Simulation summary

## MnNi$_{7}$As$_{2}$ (space group #139)
r2SCAN results
mean Bader charge (Mn): 0.71 e
mean Bader charge (Ni): -0.03 e
mean Bader charge (As): -0.23 e

## Rb$_{4}$Ag$_{2}$SbP (space group #38)
r²SCAN+rVV10 results
electron density of states mass: 0.51 m_e
effective density of conduction states at 300 K: 9e+18 per cm³
distance to the next conduction band: 0.20 eV
hole mass: 3.6 m_e
hole density of states mass: 5.0 m_e
effective density of valence states at 300 K: 2.8e+20 per cm³